Computed values

* monoclinic TlI₇ (space group P2₁/m, #11): HSE06 theoretical least direct gap 1.75 eV
* tetragonal Y₂MgNi₂ (space group P4/mbm, #127): r2SCAN+rVV10 net moment 0.00 μB per atom
* trigonal Rb₂ZrSe₆ (space group P3, #143): HSE06 theoretical band gap 2.30 eV
* cubic KGdPt₄ (space group F4̄3m, #216): r2SCAN net moment 1.22 μB per atom